Task: estimate the DD-PBE0 on HSE06 geometries result for the Ag_{Ti} defect in tetragonal SrTiO3 [I4/mcm] (charge 0, spin 1/2, about C1 symmetry, nucleus: Sr with 12 O at 2.57 to 2.95 Å, 3.39 Å from the atom with the most spin, mean of 2 alike) (remark: this charge is never the stable one; some of the distortion may be the host's own).
Answer: nuclear quadrupole coupling constant of ⁸⁷Sr 10.8 MHz and Voronoi spin population of the atom -0.001 electrons